compound  space group  functional  remark  ΔH$_{mix}$ relative to CaCo$_2$B$_2$N (I4/mmm) and CaCo$_2$B$_2$O (I4/mmm) [meV/atom]
Co$_4$Ca$_2$B$_4$ON  Cmmm, No. 65  HSE06  doubtful: the cells may be in different spin or electronic states, so their differences needn't come from the stated change  61.37